DFT results

ScVZn2 (P4/mmm), spins alternating (110) planes; LDA; computed energy band gap: 0.00 eV
monoclinic Ge3Si5 (Cm), +3% biaxial strain in the (100) plane, other dimensions held; r2SCAN; computed energy band gap: 0.35 eV